F-43m NiMnSb(110) on P3121 B2O3(10-11), fit 2
functional: r2SCAN+rVV10 with HSE06 band edges
remark: this method failed a lab check: a barrier's change between two metals on one substrate
n-SBH: 3.24 eV
p-SBH: 5.27 eV

GaMg₂Li in Fm-3m, cubic
functional: r2SCAN
magnetization M: 0.00 Bohr magnetons per atom

interface between Rh (111) and baddeleyite-structured ZrO₂ (111)
functional: r2SCAN+rVV10 with HSE06 band edges
n-SBH: 1.91 eV

Al₄CO₄ (110)/hexagonal MoTe₂ (0001) junction
functional: r2SCAN+rVV10 with HSE06 band edges
valence band lineup (Al₄CO₄ measured from MoTe₂): -1.84 eV
conduction band lineup (Al₄CO₄ measured from MoTe₂): 2.16 eV

ε-GaSe (0001) on Er₂O₂Se (0001)
functional: r2SCAN+rVV10
work of separation per unit area: 0.475 J/m2
shortest film–substrate distance: 3.26 Å
interface dipole (ID): -0.463 eV

Ir (111) on Rb₂SnCl₆ (111)
functional: r2SCAN+rVV10
shortest film–substrate distance: 2.41 Å
interface dipole (ID): 0.786 eV

Re (10-10) on PtAs₂ (100)
functional: r2SCAN+rVV10
remark: this method failed a lab check: work of separation
work of separation per unit area: 3.22 J/m2

hexagonal C (0001) on an InAs (110) substrate
functional: r2SCAN+rVV10 with HSE06 band edges
remark: this method failed a lab check: a barrier's change between two metals on one substrate
n-SBH: -0.312 eV
p-SBH: 0.603 eV

BeZn₃Se₄ in P-43m, cubic
functional: an estimate of the branch point (r2SCAN)
E_BP − E_VBM: 1.34 eV

Ba₂ZnAs₂ (010) on Ca₃SnO (100)
functional: r2SCAN+rVV10
work of separation per unit area: 0.711 J/m2
shortest film–substrate distance: 2.51 Å
interface dipole (ID): -0.0834 eV

LaSb (100) on Nb₂GaC (10-10)
functional: r2SCAN+rVV10
work of separation per unit area: 1.21 J/m2
shortest film–substrate distance: 2.62 Å
contact potential difference V_CPD: -0.312 eV

P63/mmc BaAgP(0001) on R3m InSe(0001)
functional: r2SCAN+rVV10 with HSE06 band edges
valence band lineup (BaAgP measured from InSe): 1.79 eV
conduction band lineup (BaAgP measured from InSe): 1.40 eV

P-1 In4Sn3O12(001) on Fm-3m Na2S(111)
functional: r2SCAN+rVV10
work of separation per unit area: 1.11 J/m2
shortest film–substrate distance: 2.21 Å
interface dipole (ID): 1.20 eV

CaCd2 in Imma
functional: r2SCAN
bulk modulus B: 42 GPa

CuMnAs (110) on NiSi (011)
functional: r2SCAN+rVV10
work of separation per unit area: 2.39 J/m2
shortest film–substrate distance: 2.31 Å
contact potential difference V_CPD: -0.611 eV

SrNiF₆ (11-20) on TiO₂ (100) (P4₂/mnm)
functional: r2SCAN+rVV10
work of separation per unit area: 0.215 J/m2
shortest film–substrate distance: 2.36 Å
interface dipole (ID): -0.190 eV

GaS/MoSTe bilayer
functional: r2SCAN+rVV10
binding energy per unit area: 14.8 meV/Å²
van der Waals gap: 3.73 Å
interfacial dipole shift: 0.000657 eV

interface between Ir (001) and polar orthorhombic hafnia-structured HfO₂ (100)
functional: r2SCAN+rVV10
remark: this method failed a lab check: a work of adhesion's change between two substrates
interface separation energy: 1.97 J/m2
W_adh (upper limit 2 × metal surface energy): 1.97 J/m2
equilibrium contact angle: 116 degrees

cubic C (111)/CaCd₂P₂ (0001) junction
functional: r2SCAN+rVV10 with HSE06 band edges
conduction band lineup (C measured from CaCd₂P₂): 3.63 eV

Ga₃W in contact with Al₂O₃
functional: r2SCAN with HSE06 band edges
remark: a learned potential made the glass; doubtful
p-SBH: 4.34 eV

F-43m ZnTe(110) on I-42d CuGaSe2(101)
functional: r2SCAN+rVV10 with HSE06 band edges
valence band lineup (ZnTe measured from CuGaSe₂): 0.0398 eV
conduction band lineup (ZnTe measured from CuGaSe₂): 0.710 eV

Rh (111) on hexagonal CdS (10-10)
functional: r2SCAN+rVV10
shortest film–substrate distance: 2.32 Å
interface dipole (ID): 0.327 eV

BaIr in contact with Al₂O₃
functional: r2SCAN
remark: a learned potential made the glass; this method failed a lab check: effective work function on HfO₂
effective work function: 3.45 eV

Nb₃Mn in contact with SiO₂
functional: r2SCAN with HSE06 band edges
remark: a learned potential made the glass; doubtful
p-SBH: 5.36 eV